First-principles data

[BLYP] Rb2MgI4 (I4/mmm): elastic constant C13 = 7.33 GPa, elastic constant C33 = 18.88 GPa, elastic constant C44 = 3.44 GPa, Poisson's ratio (Hill average) = 0.303, longitudinal speed of sound in a polycrystal = 2.128 km/s, transverse speed of sound in a polycrystal = 1.131 km/s
[rVV10] Hf2PtS4Se2 (P3m1): elastic constant C13 = 15.40 GPa, elastic constant C33 = 40.31 GPa, elastic constant C44 = 11.90 GPa, Poisson's ratio (Hill average) = 0.243